- monoclinic Ti$_2$SiGe (C2/m, monoclinic), (100) slab, slab thickness = 8.7 Å: PBE (remark: doubtful: it includes the strain energy of another functional's geometry) E$_{surf}$ 1.00 J m⁻²